Formula & Case & Theory & Remark & Electric quadrupole interaction constant C_Q(⁶⁷Zn) [MHz] \\
\hline
amorphous phase of InGaZnO$_4$ (270 K/ps quench) & Zn atom (bonded to 4 O at 1.93 to 2.04 Å), defect-free, quenched sample 2 & LAK on r2SCAN geometries & such values missed their lab check; a learned potential made the glass & -21.6 \\